DFT results

Ru8W [I4/mmm] by HSE06 → bulk modulus 353 GPa
Ni3Co3NbTa [Amm2] by PET-OMat-S (machine-learned potential) → bulk modulus 224 GPa